Within r2SCAN+rVV10, Co2ZrBSi in I4mm is found to have a density of states within about 0.2 eV of the Fermi level of 0.460 states/eV per atom.
PdNiLaAs2 in I-4m2 was studied in rev-vdW-DF2, where its density of states within about 0.2 eV of the Fermi level equals 0.409 states/eV per atom.
Within hybrid DFT (HSE06), MoW2Ta in Immm (at p = 16 GPa) is found to have a density of states within about 0.2 eV of the Fermi level of 0.303 states/eV per atom and a mean Fermi velocity of 9.115 10⁵ m/s.
Sr2SiAl7 in P-4m2 was studied in mBEEF, where its density of states within about 0.2 eV of the Fermi level equals 0.255 states/eV per atom.
InYCu in P6_3/mmc was studied in DFT (PBEsol), where its density of states within about 0.2 eV of the Fermi level equals 0.645 states/eV per atom, its shear modulus (Hill average) equals 43.59 GPa, its Young's modulus (Hill average) equals 110.6 GPa, its Poisson's ratio (Hill average) equals 0.268, its longitudinal speed of sound in a polycrystal equals 4.403 km/s and its transverse speed of sound in a polycrystal equals 2.478 km/s.
Ir3Si in I4/mcm was studied in hybrid DFT (HSE06), where its density of states within about 0.2 eV of the Fermi level equals 0.402 states/eV per atom.
Within AM05, RbF2 in I4/mmm (ε_[100] = +3%, uniaxial) is found to have a density of states within about 0.2 eV of the Fermi level of 1.455 states/eV per atom, a mean Fermi velocity of 1.118 10⁵ m/s, an energy relative to the unstrained cell of 1.206 meV/atom and a uniaxial stress, positive in tension of 0.755 GPa.
AlPt4Cd3 in I4/mmm was studied in r2SCAN+SOC, where its density of states within about 0.2 eV of the Fermi level equals 0.237 states/eV per atom.
InNiPtHf in F-43m was studied in DFT-LDA, where its density of states within about 0.2 eV of the Fermi level equals 0.639 states/eV per atom and its mean Fermi velocity equals 4.512 10⁵ m/s.
Ta2CN in P3m1 (-1% (0001) biaxial strain) was studied in r2SCAN+rVV10, where its density of states within about 0.2 eV of the Fermi level equals 0.538 states/eV per atom, its mean Fermi velocity equals 3.710 10⁵ m/s, its energy relative to the unstrained cell equals 2.590 meV/atom and its mean in-plane stress, positive in tension equals -3.085 GPa.
Within BEEF-vdW, MoPAs in Cmc21 (-1.5% biaxial strain in the (001) plane) is found to have a density of states within about 0.2 eV of the Fermi level of 0.170 states/eV per atom, an energy relative to the unstrained cell of 7.298 meV/atom and a mean in-plane stress, positive in tension of -4.806 GPa.
Within hybrid DFT (HSE06), Mo2NbTaC2 in P3m1 is found to have a density of states within about 0.2 eV of the Fermi level of 0.317 states/eV per atom.
Within LAK, InAg in P4/nmm is found to have a density of states within about 0.2 eV of the Fermi level of 0.383 states/eV per atom.
Within hybrid DFT (HSE06), Al3CuRu2 in Cmmm (at p = 5 GPa) is found to have a density of states within about 0.2 eV of the Fermi level of 0.196 states/eV per atom.
AlHfNb in Imma was studied in r2SCAN+SOC, where its density of states within about 0.2 eV of the Fermi level equals 0.905 states/eV per atom.
Pt3HfSc2 in Immm was studied in DFT (r2SCAN), where its density of states within about 0.2 eV of the Fermi level equals 0.503 states/eV per atom.